InGaTe (Cmcm) was studied in r2SCAN+rVV10, where its modulus of elasticity in shear equals 16 GPa and its Young's modulus (Y) equals 42 GPa.